Sr2Nb2O7 (Cmc21) | HSE06 | computed direct band gap 4.42 eV | calculated density 5.15 g/cc | energy relative to competing phases -17 meV per atom; vs experiment: band gap = 3.9 eV (layered perovskite), density = 5.206 g/cm³ (from XRD lattice parameters)